- W$_{2}$NbC (space group Cmcm, No. 63): r2SCAN lowest q = 0 optical phonon frequency ν$_{opt}$ (minus sign if imaginary) -31.20 1/cm
- RbCsH$_{2}$S$_{2}$ (space group Pm, No. 6): HSE06 lowest q = 0 optical phonon frequency ν$_{opt}$ (minus sign if imaginary) 30.88 1/cm
- K3EuBi2S6 (space group C2/m): r2SCAN lowest q = 0 optical phonon frequency ν$_{opt}$ (minus sign if imaginary) 43.84 1/cm
- CaBa$_{4}$S$_{5}$ (space group I4/mmm, No. 139): PBEsol lowest q = 0 optical phonon frequency ν$_{opt}$ (minus sign if imaginary) 32.54 1/cm, average ε$_{∞}$ 5.043, long-wavelength refractive index n$_{∞}$ averaged over polarisation directions 2.246, optical anisotropy Δn (n$_{e}$ − n$_{o}$) 0.005
- AlCsSe$_{2}$ (space group Ama2, No. 40): r2SCAN lowest q = 0 optical phonon frequency ν$_{opt}$ (minus sign if imaginary) 21.27 1/cm, average ε$_{∞}$ 3.316, long-wavelength refractive index n$_{∞}$ averaged over polarisation directions 1.821
- Ni$_{4}$PdSr (space group P-6m2, No. 187): PBEsol lowest q = 0 optical phonon frequency ν$_{opt}$ (minus sign if imaginary) 81.68 1/cm
- SiSSe (space group Ima2, No. 46), under biaxial strain of +2% in the (010) plane: r²SCAN+D3(BJ) lowest q = 0 optical phonon frequency ν$_{opt}$ (minus sign if imaginary) 61.38 1/cm
- Mo$_{5}$Ta (space group P-3m1, No. 164): EAM (force field) lowest q = 0 optical phonon frequency ν$_{opt}$ (minus sign if imaginary) 141.8 1/cm
- OsNbLiSi (space group F-43m, No. 216): PBEsol lowest q = 0 optical phonon frequency ν$_{opt}$ (minus sign if imaginary) 216.4 1/cm
- HfCaN$_{2}$ (space group R-3m, No. 166): LDA lowest q = 0 optical phonon frequency ν$_{opt}$ (minus sign if imaginary) 143.6 1/cm
- silver aluminium sulfide (AgAlS$_{2}$) (space group P4$_{2}$/m, No. 84), constrained to the AgAlSe$_{2}$ lattice: HSE06 lowest q = 0 optical phonon frequency ν$_{opt}$ (minus sign if imaginary) 47.69 1/cm
- MAX-phase niobium gallium carbide, under biaxial strain of -1.2% in the (11-20) plane: PET-MAD-S 1.6 (machine-learned potential) lowest q = 0 optical phonon frequency ν$_{opt}$ (minus sign if imaginary) 81.24 1/cm
- MoVS$_{4}$ (space group Pm, No. 6), constrained to the ZrMoS$_{4}$ lattice: rVV10 lowest q = 0 optical phonon frequency ν$_{opt}$ (minus sign if imaginary) 140.2 1/cm
- vanadium(III) sulfide (V$_{2}$S$_{3}$) (space group R-3c, No. 167), at 6 GPa: PBEsol lowest q = 0 optical phonon frequency ν$_{opt}$ (minus sign if imaginary) 151.8 1/cm
- ZrPtPdZn (space group Imm2), on the lattice of ZrPtNiZn: HSE06 lowest q = 0 optical phonon frequency ν$_{opt}$ (minus sign if imaginary) 105.4 1/cm
- Zr$_{3}$Si$_{5}$ (space group P-62m, No. 189): MACE-MPA-0 (machine-learned potential) lowest q = 0 optical phonon frequency ν$_{opt}$ (minus sign if imaginary) 112.7 1/cm